Calculated properties

HfTi3P2 (I4mm), neutral P vacancy (next to 4 Hf and 5 Ti), 30-atom cell, from the pure elements
functional: DFT (r2SCAN)
formation energy: 5.33 eV

V4ZnGeC2 (P-6m2), boron dopant on a carbon site (B_C), substitution level 1/8
functional: rVV10
density of states within about 0.4 eV of the Fermi level: 0.665 states/eV per atom

Ag2CuSiS4 (I-4), antimony dopant on a silicon site (Sb_Si), substitution level 1/4
functional: DFT (r2SCAN)
lattice constant a: 5.627 Å
lattice constant c: 10.44 Å
mean distance from the doped site to its 4 nearest neighbours: 2.390 Å
change in volume per atom: 2.656 %

Zr3Ta5C8 (C2/m), neutral tantalum antisite on the zirconium site (Ta_Zr) (site 2 of 2), periodic cell with 48 atoms
functional: hybrid DFT (HSE06)
density of states within about 0.4 eV of the Fermi level: 0.229 states/eV per atom